DFT results

According to DFT (r2SCAN), PrAgBi2 [P4/nmm] has a formation energy of -0.6 eV per atom.
According to DFT (r2SCAN), MgRh2Se4 [Fd-3m] has a net magnetic moment of 0.0 μB per atom.
According to DFT (r2SCAN), Ni3AuAs2Se2 [P-3m1] has a net magnetic moment of 0.0 μB per atom.
According to DFT (r2SCAN), MnPd2O3 [Ama2] has a volume of 12 Å³ per atom.
According to HSEsol, Cs2Ag2BrCl5 [I4mm] has a formation energy of -1.1 eV per atom.
At the r2SCAN+rVV10 level, Hg3IBr5 [Cmc2_1] shows a volume of 33 Å³ per atom.
According to DFT (r2SCAN), BeWO4 [F-43m] has a net magnetic moment of 0.0 μB per atom.
At the DFT (r2SCAN) level, Hf4Ni3Au [Amm2] shows a formation energy of -0.5 eV per atom.